Calculated properties

Task: estimate the DFT-r2SCAN result for the (010) surface plane of Sc4N2Se3 (#12) (d_slab = 3.7 Å).
Answer: surface energy per unit area 0.8 J m⁻²

Task: estimate the DFT-HSE06 result for the (001) surface plane of ScW (#129) (d_slab = 22.5 Å).
Answer: computed E_gap 0.0 eV

Q: What does DFT-r2SCAN give for the point defect In_Al (site 6 of 10) in AgAl5 (#156) (on 1 of 40 sublattice sites)?
A: The lattice parameter a is 2.867 angstrom and the lattice volume change on a per-atom basis is 1.253 %.

Task: estimate the PBEsol+DMFT result for the point defect Mg_Ti (next to 8 Mn) in Ti4Mn3Fe (#123) (on 1 of 16 sublattice sites).
Answer: largest local d moment surviving at long times in the paramagnet 1.560 μ_B and max. instantaneous d moment 2.491 μ_B